OH-terminated amorphous HfO2 (6.7 OH nm⁻²), reaction O-H* + Hf(MeCp)2Me2 → O-Hf(MeCp)2Me* + CH4 (Hf(MeCp)2Me2 = dimethylbis(methylcyclopentadienyl)hafnium) at a full inhibitor layer of aniline (bound by aniline + OH* → C6H6N* + H2O; 4.2 per nm²), 1.19 nm² surface unit cell, gas-phase pressure of 10 Pa / transition-state theory on ωB97M-V//r²SCAN+rVV10 (remark: not checked against measurements; crowded by its periodic images; from a constrained structure, not a true saddle; one patch of a glass that a learned potential made; the final products' energy is unknown; with estimated vibrations) / log₁₀ of the net reaction rate per surface site (s⁻¹) at 150 °C, side reactions ignored -54.0 / log₁₀ of the net reaction rate per surface site (s⁻¹) at 250 °C, side reactions ignored -44.3 / log₁₀ of the net reaction rate per surface site (s⁻¹) at 350 °C, side reactions ignored -37.7
amorphous Si3N4 with 4.3 NH2 and 4.3 NH per nm², reaction [C2H4S2]H* + HfCl4 → [C2H4S2]HfCl3* + HCl at a full inhibitor layer of 1,2-ethanedithiol (bound by ethanedithiol + NH2* → C2H5S2* + NH3; 3.4 per nm²), 1.16 nm² cell, gas at 10 Pa / transition-state theory on HSE06-D3(BJ)//r²SCAN+rVV10 (remark: not checked against measurements; its edge-sharing tetrahedra may be unusually reactive; one patch of a glass that a learned potential made; the reference layer relaxed to a lower form; the slab has a lower form; with estimated vibrations) / log₁₀ of the net reaction rate per surface site (s⁻¹) at 150 °C, side reactions ignored 0.4 / log₁₀ of the net reaction rate per surface site (s⁻¹) at 250 °C, side reactions ignored 1.5 / log₁₀ of the net reaction rate per surface site (s⁻¹) at 350 °C, side reactions ignored 1.2
OH-terminated amorphous SiO2 (4.1 OH nm⁻²), reaction OH* + phenol → OPh* + H2O, 1.45 nm² surface unit cell, gas-phase pressure of 10 Pa / transition-state theory on ωB97M-V//r²SCAN+rVV10 (remark: r2SCAN+rVV10 missed its lab check on sticking probabilities; one patch of a glass that a learned potential made; the adsorbed and transition states count from slightly different forms of the surface; the slab has a lower form) / log₁₀ of the net reaction rate per surface site (s⁻¹) at 150 °C, side reactions ignored -5.4 / log₁₀ of the net reaction rate per surface site (s⁻¹) at 250 °C, side reactions ignored -4.5 / log₁₀ of the net reaction rate per surface site (s⁻¹) at 350 °C, side reactions ignored -3.9 / log₁₀ of the net reaction rate per surface site (s⁻¹) at 450 °C, side reactions ignored -3.4
bare Ru(0001) slab, reaction MoO2Cl2 → MoO2Cl* + Cl* at a full inhibitor layer of pyridine (bound by pyridine → pyridine*; 2.5 per nm²), less one molecule per cell,, 1.57 nm² surface unit cell, gas-phase pressure of 10 Pa / transition-state theory on optB88-vdW//r²SCAN+rVV10 (remark: not checked against measurements; an upper limit; with estimated vibrations) / log₁₀ of the net reaction rate per surface site (s⁻¹) at 250 °C, side reactions ignored 4.2 / log₁₀ of the net reaction rate per surface site (s⁻¹) at 400 °C, side reactions ignored 4.2 / log₁₀ of the net reaction rate per surface site (s⁻¹) at 550 °C, side reactions ignored 4.1
OH-terminated amorphous Al2O3 (7.2 OH nm⁻²), reaction [C2H5O]* + Mo(cht)(CO)3 → [C2H5O]Mo(cht)(CO)2* + CO (Mo(cht)(CO)3 = tricarbonyl(cycloheptatriene)molybdenum) at a full inhibitor layer of ethanol (bound by EtOH + OH* → C2H5O* + H2O; 5.4 per nm²), 1.11 nm² surface unit cell, gas-phase pressure of 10 Pa / transition-state theory on ωB97M-V//r²SCAN+rVV10 (remark: not checked against measurements; a spectator ligand has slipped on or left its metal; an unconfirmed saddle; one patch of a glass that a learned potential made; the separated products may be too high; the slab has a lower form; with estimated vibrations) / log₁₀ of the net reaction rate per surface site (s⁻¹) at 150 °C, side reactions ignored -21.0 / log₁₀ of the net reaction rate per surface site (s⁻¹) at 250 °C, side reactions ignored -17.4 / log₁₀ of the net reaction rate per surface site (s⁻¹) at 350 °C, side reactions ignored -14.9
bare W(110) slab, reaction HfCp(NMe2)3 → Hf(C5H5)(NMe2)2* + NMe2* (HfCp(NMe2)3 = (cyclopentadienyl)tris(dimethylamido)hafnium) at a full inhibitor layer of methanesulfonic acid (bound by MeSO3H → CH3SO3* + ½ H2; 6.1 per nm²), less one molecule per cell,, 1.48 nm² surface unit cell, gas-phase pressure of 10 Pa / transition-state theory on r²SCAN+rVV10 (remark: not checked against measurements; a lower path may exist; from a constrained structure, not a true saddle; the final products' energy is unknown; the inhibitors move aside, over an unknown barrier; with estimated vibrations) / log₁₀ of the net reaction rate per surface site (s⁻¹) at 150 °C, side reactions ignored -69.0 / log₁₀ of the net reaction rate per surface site (s⁻¹) at 250 °C, side reactions ignored -57.2 / log₁₀ of the net reaction rate per surface site (s⁻¹) at 350 °C, side reactions ignored -49.1